{"formula": "amorphous InGaZnO4 with 6.9 OH per nm²", "case": "O atom (bonded to Mo, and to Zn of the surface) of intact adsorbed MoO2Cl2, coverage 0.86 per nm²", "xc": "HSE06 ΔSCF on r2SCAN+rVV10 geometries", "remark": "not checked against measurements; one small patch, and a learned potential made the glass; the surface is metastable, as it has a lower form; partly dissociated, with a bond stretched by over 18%; at best metastable, as a reacted form is lower; a bond of the surface opens", "O 1s core-level shift with respect to Mo-bound O in gaseous MoO2Cl2 [eV]": -2.50}
{"formula": "Ta4N3", "sg": "I4/mmm, #139", "case": "Va_Ta⁰ center, ordered alloy, X-rich limits defined by the elements or vacancy instability, phase diagram restricted to this compound and its elements", "xc": "PBEsol on r2SCAN geometries", "remark": "not checked against measurements", "E_f (Ta-rich) [eV]": 1.01, "E_f (N-rich) [eV]": 0.00}
{"formula": "gaseous Hf(OMe)", "case": "name: methoxohafnium", "xc": "PBE0-D3(BJ)//ωB97X-D3(BJ)", "remark": "not checked against measurements", "vertical ionization potential [eV]": 6.27, "first adiabatic ionization energy [eV]": 6.13}
{"formula": "S at the coincidence interface of Rh(111) with Si-terminated 3C-SiC(111)", "case": "one solute atom per 0.75 nm², matched at 4:3 surface cells, rotated by 30°, SiC strained by 0.7% and 0.7%", "xc": "DFT (r2SCAN)", "remark": "not checked against measurements; an idealized interface, with no sites tried inside the SiC; the conductor would break within itself first; includes a transfer of charge that parted faces wouldn't have", "solute segregation energy to the free SiC fracture surface relative to a substitutional site in bulk Rh (negative if bound) [eV]": -3.45}
{"formula": "near-interfacial V_O defect containing 2 added H atoms, a-Al2O3 on a-InGaZn4O7", "case": "0.7 Å deep in a-Al2O3, measured from interface 1", "xc": "DFT (r2SCAN)", "remark": "one site in one model; includes a wider rearrangement of the stack; a lower structure may be missing; the passivant doesn't stay bonded at the defect; not checked against measurements", "binding energy, positive = bound, referenced to 2 separate H interstitial atoms 4.5 Å into the amorphous Al2O3, at EF = EV(a-InGaZn4O7) [eV]": -0.40, "dissociation energy into 2 separate interstitial H atoms 4.5 Å into amorphous Al2O3 (positive if bound), Fermi level at midgap in amorphous InGaZn4O7 [eV]": -0.40, "binding energy, positive = bound, referenced to 2 separate H interstitial atoms 4.5 Å into the amorphous Al2O3, at EF = EC(a-InGaZn4O7) [eV]": -0.40}
{"formula": "amorphous oxide with a metal composition of In:Ga:Zn = 10:1:1", "case": "O atom (bonded to 3 In; 3.18 Å from the defect) at interstitial H (charge -1; as a hydroxyl; nearest metals Zn at 2.5 Å, In at 2.6 Å, In at 2.6 Å, In at 3.0 Å and In at 3.3 Å)", "xc": "HSE06 on r2SCAN geometries", "remark": "such values missed their lab check; a learned potential made the glass; it may ionize in a larger cell; metals trap two of the electrons, and in HSE06 such forms are almost never as stable as charge +1", "¹⁷O QCC (C_Q) [MHz]": 5.60}
{"formula": "clean RuAl(110) surface", "case": "surface Ru atom (bonded to H, 6 Al and 4 Ru, and to 2 C of the adsorbate; 0.2 Å above the adsorbate-free surface's top heavy atom) beside reacted ZnEt2 (split into C2H5Zn (on Ru) and C2H5 (on Ru)), at a coverage of 1.00/nm²", "xc": "r2SCAN ΔSCF on r2SCAN+rVV10 geometries", "remark": "its lab check passed, but had no case like this; its calibration, in a metal, may not carry over; other products may be lower", "Ru 3d5/2 XPS peak position on a Fermi-referenced binding-energy scale calibrated with one measured line [eV]": 279.15}
{"formula": "Chevrel-phase TlMo6Se8", "case": "cell and coordinates from the r²SCAN meta-GGA", "xc": "hybrid DFT (HSE06)", "average Fermi velocity [×10⁵ m/s]": 2.13}
{"formula": "In-Ga-O in the amorphous phase (In:Ga at. ratio 1:1)", "case": "O atom (bonded to 3 In and 1 Ga at 1.86 to 2.23 Å), no defects, quench #4", "xc": "LAK on r2SCAN geometries", "remark": "such values missed their lab check; a learned potential made the glass", "¹⁷O QCC (C_Q) [MHz]": 2.06}
{"formula": "Al_ad on Ru(10-11)", "xc": "r2SCAN+rVV10//rev-vdW-DF2", "remark": "the same calculation in rev-vdW-DF2 missed its lab check", "ΔE_form vs. Al(s) [eV]": -1.55}
{"formula": "gaseous MoBr(CO)4", "case": "name: bromotetracarbonylmolybdenum", "xc": "binary-encounter-Bethe (BEB) theory on Hartree-Fock orbitals with an ωB97M-V threshold", "remark": "not checked against measurements; Hartree-Fock's electronic state may differ from DFT's", "maximum total electron-impact ionization cross section [Å²]": 18.3, "electron kinetic energy at the ionisation cross-section peak (E_peak) [eV]": 84}
{"formula": "the gas-phase ion-pair formation e⁻ + GeF4(SMe2) → GeF4⁻ + Me2S⁺ + e⁻", "xc": "r2SCAN-D4//ωB97X-D3(BJ)", "remark": "not checked against measurements", "thermochemical threshold at 0 K [eV]": 7.40}
{"formula": "initially bare Si(100), with buckled dimers (p(2×2)), then modified (added HCl: 5.1 per nm²)", "case": "recoil ejection of SiHCl from the surface, kick along the outward normal to the group SiHCl as a whole, which has 2 Si-Si bonds to the surface and whose Si lies 1.93 Å below the highest atom, 1.18 nm² cell at 0 K", "xc": "HSE06 on r2SCAN geometries", "remark": "the same calculation in r2SCAN missed its lab check on differences between elements' cohesive energies", "energy required to fully detach neutral SiHCl without re-optimisation of either fragment [eV]": 4.27}
{"formula": "monoclinic hafnium(IV) oxide", "case": "Ru_Hf center, charge 0, spin 1, about C1 symmetry, nucleus: Ru with 6 O at 1.92 to 2.19 Å, part of the defect and with the most spin", "xc": "PBEsol on HSE06 geometries", "remark": "transition-metal guests' couplings missed their lab check; the orbital term is left out, and may be large", "A_iso(¹⁰¹Ru) [MHz]": 45.7, "b(¹⁰¹Ru) [A∥ = a + 2b] [MHz]": 18.3}
{"formula": "H2O adsorbate on the clean (110) face of rutile-structured GeO2", "case": "0.93 intact molecules per nm²", "xc": "r2SCAN+rVV10", "shortest bond length between an O atom of the adsorbate and an Ge atom of the surface [Å]": 2.01, "shortest H···acceptor distance in an O-H···O hydrogen bond from the adsorbate [Å]": 1.62, "largest change in O-H bond length on adsorption [Å]": 0.068}
{"formula": "the gas-phase dissociation GeCl(OEt) → Ge(OEt) + Cl", "xc": "CCSD(T)//ωB97X-D3(BJ)", "remark": "not checked against measurements", "BDE(0 K) [eV]": 4.27}
{"formula": "tetragonal SrTiO3", "sg": "I4/mcm", "case": "Al on Ti's site, charge 0, spin 1/2, about C1 symmetry, nucleus: O with 2 Ti at 1.95 to 2.01 Å and 2 Sr at 2.64 to 2.65 Å, 2.72 Å from the atom with the most spin", "xc": "hybrid DFT (HSE06)", "remark": "this charge is never the stable one; some of the distortion may be the host's own", "smallest-magnitude principal value of the ¹⁷O hyperfine tensor [MHz]": 1.89, "intermediate-magnitude principal value of the ¹⁷O hyperfine tensor [MHz]": 2.08, "largest-magnitude principal value of the ¹⁷O hyperfine tensor [MHz]": -32.3, "core spin-polarisation contribution to A_iso(¹⁷O) [MHz]": 9.93}
{"formula": "antipolar orthorhombic (Pbca) Hf0.5Zr0.5O2", "case": "clamped to the polar phase's (001) plane at +2% biaxial strain, in its own lowest orientation, one quasi-random Hf16Zr16O64 cell", "xc": "r2SCAN+rVV10", "mean qB(Hf) [e]": 2.73, "mean qB(Zr) [e]": 2.69, "mean qB(O) [e]": -1.36}
{"formula": "rock-salt phase of AlN containing 6.25 at.% Be (cation basis) with a compensating N-site vacancy fraction of 2.08%", "case": "stress-free, Al45Be3N47 SQS supercell, one configuration", "xc": "HSE06 on r2SCAN+rVV10 geometries", "remark": "not checked against measurements", "highest occupied level relative to that of the wurtzite phase, aligned at the anions [eV]": 0.66, "ΔCBM vs. wurtzite, anion alignment [eV]": 0.08}
{"formula": "clean TiN(100) surface", "case": "C atom (bonded to H and 2 C, and to Ti of the surface; C-C 1.36 to 1.48 Å, C-surface Ti 2.74 Å; one of 2 alike) of intact adsorbed pyridine, at a coverage of 0.86/nm²", "xc": "r2SCAN ΔSCF on r2SCAN+rVV10 geometries", "remark": "its lab check passed, but had no case like this", "C 1s XPS peak position on a Fermi-referenced binding-energy scale calibrated with one measured line [eV]": 284.47}
{"formula": "cadmium–tungsten neutral-atom pair in isolation", "case": "energetically most favorable electronic state identified", "xc": "scalar-relativistic r2SCAN", "energy separation of the two lowest-lying electronic configurations found at an internuclear distance of 1.5 Å [eV]": 0.18, "energy separation of the two lowest-lying electronic configurations found at an internuclear distance of 1.6 Å [eV]": 0.35, "energy separation of the two lowest-lying electronic configurations found at an internuclear distance of 1.8 Å [eV]": 0.11, "energy separation of the two lowest-lying electronic configurations found at an internuclear distance of 2 Å [eV]": 0.65}
{"formula": "AlN(10-10) with all Al on-top sites singly occupied by NH2 and all N on-top sites by H", "case": "band of the Al-N stretch of NH2 bonded to Al (mixed with the motion of the slab's own bonds; one mode per cell) at the reacting site after the step N-H* + HfCl4 → N-HfCl3* + HCl, 0.9 nm² per periodic cell", "xc": "r2SCAN+rVV10", "remark": "noisy force constants; the product may have lower forms", "harmonic frequency [cm⁻¹]": 738, "harmonic wavenumber after deuteration (H → D) [cm⁻¹]": 713}
{"formula": "amorphous oxide with a metal composition of In:Ga:Zn = 2:2:1", "case": "O atom (bonded to 2 Ga and 1 Zn; 3.12 Å from the defect) at interstitial H (charge +1; as a hydroxyl; nearest metals Ga at 2.3 Å, Ga at 2.5 Å, Ga at 2.6 Å, In at 2.7 Å and In at 3.5 Å)", "xc": "DFT (r2SCAN)", "remark": "not checked against measurements; a learned potential made the glass; includes a lasting rearrangement of the glass; without the cell's charged background, about 0.2 eV higher per unit of positive charge; with the core hole its sign may differ", "ΔEB(O 1s, initial state) with respect to the pristine-film O average [eV]": -0.61, "O 1s binding energy shift in the initial-state approximation, relative to the same atom without the defect [eV]": -0.17}
{"formula": "the reaction CH3CHCH2* → CH2CHCH2* + H* on Ni-terminated δ-Ni2Si(100) (axes b < a < c)", "xc": "harmonic transition-state theory on RPBE//rev-vdW-DF2", "log10(k1/s⁻¹), forward step, T = 200 °C": 5.2, "log10(k1/s⁻¹), forward step, T = 300 °C": 6.5, "log10(k1/s⁻¹), forward step, T = 400 °C": 7.4, "log10 of the site-normalized backward rate constant in s⁻¹ at unit coverages, 300 °C": 8.6, "log10 of the probability of reaction per surface impingement from the gas at 300 °C": -5.6}
{"formula": "adsorbed layer of Cl atoms on Al/Rh-terminated RhAl(110)", "case": "slab cell with a surface area of 1.01 nm²", "xc": "r2SCAN+rVV10//rev-vdW-DF2", "remark": "not checked against measurements; the surface itself rearranges", "mean energy of formation per adsorbate from Cl2(g) at 9.9 per nm² [eV]": -1.89}
{"formula": "La-doped wurtzite AlN with La on 8.33% of cation sites", "case": "(0001) film, εxx = εyy = -3%, single SQS cell (Al44La4N48), single ferroelectric domain", "xc": "DFT-PBEsol", "remark": "not checked against measurements", "stiffness matrix element C11 [GPa]": 348, "stiffness matrix element C12 [GPa]": 168, "stiffness matrix element C13 [GPa]": 117, "stiffness matrix element C33 [GPa]": 371, "stiffness matrix element C44 [GPa]": 76}
{"formula": "gaseous Zn(CH2tBu)Cl", "case": "name: chloro(neopentyl)zinc", "xc": "B2GP-PLYP-D3(BJ)//ωB97X-D3(BJ)", "remark": "not checked against measurements", "first adiabatic ionization energy [eV]": 9.27, "AEA [eV]": 0.21, "vertical electron detachment energy of the anion [eV]": 1.20}
{"formula": "gas-phase electron-impact dissociative ionization WCl(OH) + e⁻ → Cl⁺ + W(OH) + 2e⁻", "xc": "CCSD(T)//ωB97X-D3(BJ)", "remark": "not checked against measurements; a ground state's spin is unsure", "thermochemical threshold at 0 K [eV]": 17.67}
{"formula": "a-SiO2 with a surface OH coverage of 4.1 per nm²", "case": "reaction O-[C3H9Si]* + MoO2Br2 → O-MoOBr2(O[C3H9Si])* at a full inhibitor layer of (dimethylamino)trimethylsilane (bound by SiMe3(NMe2) + H* → SiC3H9* + C2H7N; 2.8 per nm²), in-plane cell area 1.45 nm², pressure of the gas 10 Pa", "xc": "transition-state theory on optB88-vdW//r2SCAN+rVV10", "remark": "not checked against measurements; one patch of a glass that a learned potential made; the product can fall back, so it assumes a further step that takes 1 s; the slab has a lower form; with estimated vibrations", "log10(net TOF / s⁻¹) at 250 °C, without competing reactions": -12.1, "log10(net TOF / s⁻¹) at 400 °C, without competing reactions": -12.0, "log10(net TOF / s⁻¹) at 550 °C, without competing reactions": -12.5}
{"formula": "cyclo[CH(SiCl)CHCHCHCH](ads) on NiSi2(111), Si-terminated", "xc": "rev-vdW-DF2", "nearest-neighbor distance from adsorbate Si to surface Si [Å]": 2.40, "closest Si(ads)–Ni(surf) contact [Å]": 2.42, "closest C(ads)–Si(surf) contact [Å]": 1.96, "d(Cl–Si) in the adsorbate [Å]": 2.12, "d(Si–C) in the adsorbate [Å]": 1.93, "r_max(C–C), adsorbate-internal bonds [Å]": 1.59}
{"formula": "ScNi2Ga", "sg": "Fm-3m, #225", "xc": "RPBE", "remark": "not checked against measurements", "spin-summed Fermi surface area [Å⁻²]": 34.1, "average Fermi velocity [×10⁵ m/s]": 4.93, "density of states at the Fermi level [states/(eV atom)]": 0.626}
{"formula": "a 5-layer stack of BN in Ab Bc Ca Ab Ba stacking", "case": "sites lettered from the bottom, anions in capitals", "xc": "r2SCAN+rVV10", "lattice constant (fixed at the monolayer value) [Å]": 2.498}